DFT results

Q: What does DFT-r2SCAN give for F2In2O5Pb3 [I4/mmm]?
A: The reciprocal of the direction-averaged inverse hole effective mass is 0.774 m_0.

Task: estimate the DFT-r2SCAN result for O4SiTi [P-6m2] (remark: doubtful).
Answer: reciprocal of the direction-averaged inverse hole effective mass 1.676 m_0

Task: estimate the DFT (LDA) result for ordered Bi2S1.5Te1.5 [R3m] (+2% strain applied along the [1-100] axis) (remark: doubtful: the gap is so narrow that the bands may be inverted).
Answer: reciprocal of the direction-averaged inverse hole effective mass 0.211 m_0

Task: estimate the DFT-r2SCAN result for BiNaO6Pb2 [P4mm] (using the NaBiZr2O6 cell parameters) (remark: doubtful).
Answer: reciprocal of the direction-averaged inverse hole effective mass 4.570 m_0

Q: What does GLLB-SC give for rock salt MgS (under biaxial strain of -1% in the (001) plane)?
A: The reciprocal of the direction-averaged inverse hole effective mass is 0.574 m_0.

Q: What does LAK give for Zn2HfSiO6 [P21/c] (remark: doubtful)?
A: The reciprocal of the direction-averaged inverse hole effective mass is 1.770 m_0.

Q: What does DFT-PBE give for CuNaO [P4/mmm] (remark: doubtful)?
A: The reciprocal of the direction-averaged inverse hole effective mass is 2.078 m_0.

Q: What does DFT-r2SCAN give for S3Se3Sn2Ti [P3m1]?
A: The reciprocal of the direction-averaged inverse hole effective mass is 0.238 m_0.

Q: What does GLLB-SC give for CGeRb4S2Si2 [Cm] (+2.4% strain applied along the [100] axis) (remark: doubtful)?
A: The reciprocal of the direction-averaged inverse hole effective mass is 2.096 m_0.

Task: estimate the DFT-PBE result for CdMgO3Sn [Pmm2].
Answer: reciprocal of the direction-averaged inverse hole effective mass 1.358 m_0

Task: estimate the DFT (LDA) result for ordered AlTe0.5Se0.5 [R3m].
Answer: reciprocal of the direction-averaged inverse hole effective mass 0.306 m_0, G_VRH 16.79 GPa, Hill Young's modulus E_H 42.17 GPa, single-crystal elastic constant C11 86.94 GPa and single-crystal elastic constant C12 22.45 GPa

Task: estimate the DFT-r2SCAN result for ordered Sc0.5In0.5N [R-3m] (+3% strain applied along the [0001] axis).
Answer: reciprocal of the direction-averaged inverse hole effective mass 0.438 m_0, elastic strain energy 11.43 meV atom⁻¹ and uniaxial stress (+ tensile, − compressive) 10.23 GPa